Computed values

## bare amorphous HfO2, Br atom (bonded to Hf of the surface) of reacted HBr (split into Br (on Hf) and H (on O)), coverage 0.84 per nm²
r2SCAN+rVV10 results
remark: one small patch, and a learned potential made the glass; other products may be lower
Br–Hf bond length to the surface: 2.55 Å
height above the topmost non-hydrogen atom of the adsorbate-free surface: 0.7 Å

## SiOₓ (amorphous, x = 1.75, cell formula Si40O70), reaction Si-O + HBr → Si-Br + H-O of one molecule with one Si-O bond, single typical site: bond length 1.62 Å, Si under attack with 4 O neighbors, departing O with 2 Si neighbors and a bond angle of 127°
r2SCAN+rVV10 results
remark: not checked against measurements; the glass is a bond-switching model
pre-reactive complex energy relative to the separated reactants (free molecule and empty glass): -0.15 eV

## a single Ti adatom on Pt(111) under 1.5% of biaxial compression
RPBE results
remark: not checked against measurements
Ed (hopping, easiest direction): 0.210 eV

## single O vacancy near where noncrystalline Al2O3 meets the (11-20) face of ZnO, 0.8 Å from interface 2 in a-Al2O3, coordinated by 2 Al and 1 Zn
r2SCAN meta-GGA results
remark: one site in one model; one charge is only metastable; includes a wider rearrangement of the stack; not converged with the cell's size; a lower structure may be missing; the same calculation in HSE06 missed its lab check
ε(+2/+1) − E_VBM, ZnO: 2.63 eV
ε(+2/0) − E_VBM, ZnO: 2.00 eV

## *CH3CH → *CH2CH + *H on Ni2Al3(10-11) (Al-terminated)
rev-vdW-DF2 results
remark: not checked against measurements
reaction energy relative to isolated adsorbed species, without coadsorbate interactions: 0.18 eV

## aqueous cleavage of the Ti-N bond of Ti(NH2)3-NHTi(NH2)3 (a cluster model of a nitrogen-rich nitride of Ti) by water, model with 3 extra explicit waters, bond hydrolysis in pure water
PBE0-D3(BJ)/SMD//B3LYP-D4 results
remark: this method missed its lab check; includes the metal's uptake of water; the metal may hold too few waters; forms with a further bridge, which can be much lower, were left out
G_rel of the reactant complex (RC) at 25 °C, with the infinitely separated reactants set to zero: -366.9 kJ/mol
activation free energy ΔG‡ for breaking the Ti-N bond at 25 °C (referenced to infinitely separated reactants): -340.5 kJ/mol

## 2H-aluminium nitride, pair made of Be substituting for Al and C substituting for N (Be_Al–C_N), charge -1, spin 1/2, about C3v symmetry, nucleus: Be with 3 N at 1.77 Å, part of the defect, 2.2 Å from the atom with the most spin
HSE06 hybrid DFT results
p-orbital spin population in the atom's PAW sphere: 0.033 electrons

## a single Ge adatom on Ir(100)
transition-state theory on PBEsol with r2SCAN+rVV10's prefactor results
remark: the same calculation in r2SCAN+rVV10 missed its lab check on barriers; the prefactor is assumed, and may be tenfold off
rate constant kex(25 °C) per path for exchange with a surface atom: 2.7e-15 s⁻¹
rate constant kex(100 °C) per path for exchange with a surface atom: 7.8e-10 s⁻¹
rate constant kex(250 °C) per path for exchange with a surface atom: 0.0013 s⁻¹
rate constant kex(400 °C) per path for exchange with a surface atom: 3.7 s⁻¹

## the reactant complex of the gas-phase protolysis MoH2(EtCp)2 + HCOOH → MoH(EtCp)2(HCOO) + H2, singlet
PBE0-D3(BJ)//ωB97X-D3(BJ) results
remark: not checked against measurements
enthalpy minus the summed enthalpies of the isolated reactants, all at 298 K: -41.8 kJ/mol

## α-quartz silicon(IV) oxide, pair made of Ge substituting for Si and the Na interstitial (Ge_Si–Na_i), charge 0, spin 1/2, about C1 symmetry, nucleus: Ge with 4 O at 1.82 to 1.91 Å, part of the defect and with the most spin
r2SCAN on HSE06 geometries results
remark: this charge is never the stable one
⁷³Ge quadrupolar coupling constant: -43.9 MHz
net unpaired spin inside the atomic Voronoi polyhedron: 0.500 electrons

## reaction Ru(cod)(CO)3* → Ru(CO)3* + cod* on Ru(0001) precovered with 1.3 cod per nm², 1.59 nm² cell, cod: 1,5-cyclooctadiene
r2SCAN+rVV10//rev-vdW-DF2 results
remark: the same calculation in rev-vdW-DF2 missed its lab check on clean surfaces' barriers; an adsorbed state may be short-lived; only an estimate, as no saddle converged
intrinsic activation energy of the surface step, from the adsorbed reactant: 2.94 eV

## 3C-SiC in F-43m, P on Si's site next to interstitial H, 3C polytype, charge +1, spin 1/2, about C3v symmetry, nucleus: Si with 4 C at 1.87 to 1.92 Å, 3.15 Å from the atom with the most spin, mean of 6 alike
HSE06 hybrid DFT results
remark: this charge is never the stable one
net unpaired spin inside the atomic Voronoi polyhedron: 0.012 electrons
PAW-sphere s spin population of the atom: 0.001 electrons
p-orbital spin population in the atom's PAW sphere: 0.004 electrons
d contribution to the site's PAW-sphere spin magnetisation: 0.002 electrons

## pristine Si(001)(2×1), band of the bend of SiH bonded to Ge and two Si (2 modes per cell) at the reacting site after the step SiH3Cl(g) → SiH2Cl* + H* (at the two atoms of one dimer (bare Si and bare Ge)), cell covering 2.4 square nanometres
r2SCAN+rVV10 results
remark: the product may have lower forms
intensity-weighted mean harmonic frequency: 607 1/cm
harmonic band position after H → D exchange: 450 1/cm

## α-Al2O3 in R-3c, Hf on Al's site next to interstitial O, charge +1, atom: O with 1 O at 1.43 Å, 1 Al at 1.73 Å and 1 Hf at 2.25 Å, part of the defect
r2SCAN meta-GGA results
ground-state Bader charge of O: -0.76 e
O Bader charge variation ΔQ with respect to the perfect lattice: 0.91 e

## Co on the Al sublattice at the Σ5 (310)[001] symmetric tilt GB of Cu3Au-type Al3Sc, Al substitutional site, 1.8 Å off the boundary plane, 1 solute/1.06 nm²
r2SCAN meta-GGA results
remark: not checked against measurements
ΔE_seg from a substitutional site in bulk Al3Sc (negative = attractive): -0.26 eV

## Zr(MeCp)2(CH3) adsorbed on Si-terminated ZrSi2(021) (axes c < a < b)
rev-vdW-DF2 results
Bader charge on the adsorbate (net): 0.00 e
adsorption-induced work function change at a coverage of one adsorbate per 1.53 nm²: -1.41 eV
maximum harmonic vibrational wavenumber of the adsorbate: 3151 1/cm